Formula, Symmetry, Case, Method, Remark, Surface energy per unit area [J m⁻²]
Ta2VC3(0 0 1) surface, Immm, 13.8 Å thick, PBEsol, -, 3.85
Hf3ZrN4, R-3m, "(11-20) surface, 6.4 Å film", LDA, doubtful: it includes the strain energy of another functional's geometry, 3.38
zinc-blende AlAs, F-43m, "(110) surface, 4.1 Å film", PBE+D4, doubtful: it includes the strain energy of another functional's geometry, 0.79
Na2CoGaO4(0 1 0) surface, C2/m, 5.9 Å thick, r²SCAN+rVV10, -, 1.85
TaSi3C4(11-20) surface, P3m1, 4.7 Å thick, RPBE, doubtful: it includes the strain energy of another functional's geometry, 2.14
MnCo3(1 1 0) surface, Pmmm, 6.1 Å thick, MEAM (force field), -, 1.74
rock-salt AgCl, Fm-3m, "(001) surface, 13.6 Å film", PBEsol, -, 0.20
nickeline (NiAs), P63/mmc, "(11-20) surface, 3.6 Å film", PBE, -, 0.55
Pb2SSe, P4/mmm, "(110) surface, 12.0 Å film", r2SCAN, -, 0.19
orthorhombic barium diiodide(0 1 0) surface, -, 5.4 Å thick, PBE, -, 0.03
MnP-type palladium monosilicide(1 0 0) surface, -, 8.3 Å thick, PET-OMAD-S (machine-learned potential), -, 1.68
Zn4S3Se(11-20) surface, P3m1, 9.5 Å thick, PBE+D3, doubtful: it includes the strain energy of another functional's geometry, 0.61